Crystal & Case & Method & Remark & ¹¹⁵In C_Q [MHz] \\
\hline
amorphous form of InGaZnO4 & In atom (bonded to 6 O; to 5 O without the defect; 3.97 Å from the defect) at interstitial H (charge +1; as a hydroxyl; nearest metals In at 2.3 Å, Ga at 2.4 Å, In at 2.5 Å, Ga at 2.6 Å and Ga at 2.9 Å) & LAK on r2SCAN geometries & such values missed their lab check, which had only other elements; a learned potential made the glass; the sign means little, as η is near 1 & 255 \\
amorphous In-Ga-Zn oxide (In:Ga:Zn = 4:2:3) & In atom (bonded to 5 O; 3.60 Å from the defect) at interstitial H (charge +1; as a hydroxyl; nearest metals Zn at 2.2 Å, Zn at 2.6 Å, In at 2.6 Å, In at 2.7 Å and In at 2.8 Å) & LAK on r2SCAN geometries & such values missed their lab check, which had only other elements; a learned potential made the glass & -156 \\
amorphous In-Zn-O with In:Zn = 1:1 & In atom (bonded to 6 O; 3.96 Å from the defect) at an O vacancy (charge 0; the missing O was bonded to 2 In and 2 Zn; nearest metals Zn at 1.6 Å, In at 2.0 Å, Zn at 2.1 Å, In at 2.3 Å and Zn at 3.4 Å) & LAK on r2SCAN geometries & such values missed their lab check, which had only other elements; a learned potential made the glass; it may ionize in a larger cell & -152 \\
non-crystalline In–Ga–Zn oxide with [In]:[Ga]:[Zn] = 3:1:1 & In atom (bonded to 4 O and 1 H; to 5 O without the defect; 2.04 Å from the defect) at an O vacancy holding one H (charge +1; as H on metal; the missing O was bonded to 2 In and 1 Zn; nearest metals In at 1.9 Å, In at 2.2 Å, Zn at 3.0 Å, Ga at 3.2 Å and In at 3.7 Å) & HSE06 on r2SCAN geometries & such values missed their lab check, which had only other elements; a learned potential made the glass; includes a lasting rearrangement of the glass & 242 \\
amorphous In2O3 & In atom (bonded to 6 O at 2.07 to 2.30 Å), defect-free, quenched sample 3 & HSE06 on r2SCAN geometries & such values missed their lab check, which had only other elements; a learned potential made the glass & -137 \\
non-crystalline In–Ga–Zn oxide with [In]:[Ga]:[Zn] = 2:1:1 & In atom (bonded to 5 O; 3.46 Å from the defect) at interstitial H (charge -1; as H on metal; nearest metals Zn at 1.7 Å, Zn at 1.8 Å, In at 2.1 Å, In at 3.1 Å and In at 3.3 Å) & LAK on r2SCAN geometries & such values missed their lab check, which had only other elements; a learned potential made the glass; usually not the lowest form at this charge & -146 \\
amorphous In-Ga-Zn oxide (In:Ga:Zn = 4:1:1) & In atom (bonded to 6 O; to 5 O without the defect; 2.72 Å from the defect) at interstitial H (charge +1; as a hydroxyl; nearest metals Zn at 2.3 Å, In at 2.6 Å, Ga at 2.7 Å, In at 2.7 Å and In at 2.9 Å) & HSE06 on r2SCAN geometries & such values missed their lab check, which had only other elements; a learned potential made the glass; includes a lasting rearrangement of the glass & 313 \\